Formula	Symmetry	System	Method	Chemical ordering energy from an ML potential on its own optimized structures, without DFT reoptimization [meV atom⁻¹]
Sc₆Nb₃C₈	P3̄1m, No. 162	pair: Nb Sc	a learned potential, in random cells that it relaxed and DFT didn't	9